Calculated properties

1. SrLaNO (space group R3m): GGA-PBEsol electron band mass 0.61 mₑ
2. Mg4SSe3 (space group I-42m): r²SCAN electron band mass 0.24 mₑ
3. Li2AgAuP4 (space group P1), 1 + 1 superlattice: r²SCAN electron band mass 0.43 mₑ
4. Cs$_2$BiSbS$_4$ (space group R3m), superlattice, 2/2 stacking: r²SCAN electron band mass 0.28 mₑ
5. NbSeSH (space group R3m), superlattice, 1/1 stacking: rVV10 electron band mass 0.73 mₑ
6. CuAgAl$_2$O$_4$ (space group R-3m), superlattice, 2/2 stacking: BLYP electron band mass 1.12 mₑ
7. TlRbLi2TeSe (space group P4mm), 1 + 1 superlattice: GGA-PBEsol electron band mass 0.48 mₑ
8. LiNbFePb (space group F-43m): GGA-PBEsol electron band mass 0.46 mₑ